* Rh₃Sb₄Sr₂ in Fmmm: r2SCAN formation energy per atom -0.69 eV atom⁻¹
* CuAgCl8 in C2: vdW-DF-cx (remark: doubtful: it relaxed to a cell whose proportions differ from the given one's by over 8%) formation energy per atom -0.52 eV atom⁻¹